Formula	Symmetry	Functional	Result
Ba7B4Se13	C2/c	r²SCAN+rVV10	m*_DOS (electrons) 3.2 m₀; NC (300 K) 1.5e+20 cm^-3; splitting between the lowest and second-lowest conduction bands 0.02 eV; hole effective mass 6.8 m₀; density-of-states mass md* for holes 6.0 m₀; hole effective density of states (Nv) at room temperature 3.7e+20 cm^-3
Al5PdRu4	P4/mmm	DFT (r2SCAN)	ε″ (interband, 3 eV) 10; ε″ (interband, 5 eV) 5.3
Al4Pd2LaCa	Amm2	DFT (r2SCAN)	mean Ca Bader volume 14.8 Å³; mean La Bader volume 23.7 Å³; mean Pd Bader volume 32.6 Å³; mean Al Bader volume 15.9 Å³
GaZn3NdBaO7	P6_3mc	DFT (r2SCAN)	cell volume per atom 14 Å³ per atom